Compound & Space group & experimental value & Method & Result \\
\hline
Mn3V2Ge & #65 & - & r2SCAN & ρ_calc 6.77 g/cm3; E_compound − E_competing phases 21 meV per atom; E_coh 4.08 eV/atom; DOS at E_F 0.26 per eV per atom \\
ScBiO2 & #59 & - & r2SCAN+rVV10 & ρ_calc 6.41 g/cm3; E_compound − E_competing phases 187 meV per atom; E_coh 5.65 eV/atom; DOS at E_F 0.16 per eV per atom \\
lithium nitrate & #178 & LiNO3 (R-3c): density = 2.38 g/cm³ (given as specific gravity) & r2SCAN & ρ_calc 1.33 g/cm3; E_compound − E_competing phases 60 meV per atom; E_coh 3.95 eV/atom \\
platinum monoboride & #194 & density = 17.253 g/cm³ (X-ray) & r2SCAN & ρ_calc 15.54 g/cm3; E_compound − E_competing phases 280 meV per atom; E_coh 5.87 eV/atom; DOS at E_F 0.43 per eV per atom \\